r²SCAN+rVV10 gives single-layer GeS with the SnS-type structure (at -2% strain along the armchair axis with the other axis held, uniform polarization reversal at fixed lattice) (remark: not checked against measurements) a switching barrier of 525.13 meV per 4-atom cell.

DFT (PBEsol) predicts that the SnS monolayer (SnS structure type) (at -2% strain along the zigzag axis with the other axis held, uniform polarization reversal at fixed lattice) (remark: not checked against measurements) has a switching barrier of 1.79 meV per 4-atom cell.

r²SCAN+rVV10 predicts that single-layer SnTe with the SnS-type structure (uniform polarization reversal at fixed lattice) (remark: not checked against measurements) has a switching barrier of 10.71 meV per 4-atom cell.

DFT-LDA predicts that single-layer SnSe with the SnS-type structure (at +4% strain along the armchair axis with the other axis held, uniform polarization reversal at fixed lattice) (remark: not checked against measurements) has a switching barrier of 14.62 meV per 4-atom cell.